First-principles data

crystal, space group, case, theory, remark, result, experiment
monoclinic LiAgP2S6, C2, -, PBEsol, -, lattice parameter a 11.08 Å; unit-cell edge length b 6.827 Å; length of lattice vector c 6.606 Å; density ρ 3.033 g cm⁻³; ⟨d_NN⟩ 2.146 Å; conventional unit-cell parameter β 126.0 degrees, -
orthorhombic Ga2PSb, Pmm2, -, HSE06@PBE, -, calculated minimum vertical band gap 0.848 eV, -
ZrV4N5, Immm, +2.4% uniaxial strain along [100], MACE-MPA-0 (machine-learned potential), -, volume 9.6 Å^3/atom, -
CuPt-ordered GaAlAs2, -, -, MACE-MPA-0 (machine-learned potential), -, frequency of the lowest Γ-point optical mode (negative values denote imaginary frequencies) 70.56 cm-1, -
rutile VO2, P42/mnm, -1.6% biaxial strain in the (100) plane, SevenNet-0 (machine-learned potential), -, energy relative to the unstrained structure 3.950 meV per atom; average in-plane stress (σ_xx + σ_yy)/2 (tensile > 0) -2.606 GPa, -
Al3B5C, Amm2, on the lattice of Mg3B5C, rSCAN, -, electronic DOS in a window of about ±0.2 eV centered on the Fermi energy 0.172 states/eV per atom, -
rhombohedral RhFe4, R-3m, -, PET-OMat-S (machine-learned potential), -, frequency of the lowest Γ-point optical mode (negative values denote imaginary frequencies) 79.16 cm-1, -
Tl2MnGeTe4, I-42m, -1.2% biaxial strain in the (001) plane, SevenNet-0 (machine-learned potential), -, energy relative to the unstrained structure 1.002 meV per atom; average in-plane stress (σ_xx + σ_yy)/2 (tensile > 0) -0.413 GPa, -
CuSe, P4/nmm, -, r2SCAN+D3(BJ), -, density ρ 6.358 g cm⁻³; ⟨d_NN⟩ 2.407 Å; lattice parameter a 3.737 Å; length of lattice vector c 5.331 Å; minimum distance from Cu to any other atom 2.407 Å, "CuSe (klockmannite, P63/mmc): density = 6.122 g/cm³ (298 K, X-ray density)"
orthorhombic LaCoP4, Pbam, -, PBE, -, volume 18.0 Å^3/atom, -
cubic HfTa3C4, Pm-3m, under biaxial strain of +3% in the (111) plane, RPBE, -, volume 12.2 Å^3/atom, -
orthorhombic LaYAl2O6, Imm2, -, PBEsol, doubtful, directionally averaged hole effective mass (harmonic mean) 0.996 m_0, -
monoclinic MnNiAs2S6, C2, -, rev-vdW-DF2, -, density ρ 4.059 g cm⁻³; ⟨d_NN⟩ 2.308 Å; lattice parameter a 6.124 Å; unit-cell edge length b 10.52 Å; length of lattice vector c 6.142 Å; conventional unit-cell parameter β 109.5 degrees, -
tetragonal BaPbSn2O6, P4/mmm, -, r2SCAN, -, average electron effective mass 0.25 m_0, -
trigonal Sc2Ge2Te5, P-3m1, -, LDA, -, average electron effective mass 0.58 m_0, -
tetragonal Ni4Hf4Ge7, I4/mmm, -, PBE, -, lattice parameter a 13.23 Å; length of lattice vector c 5.267 Å, -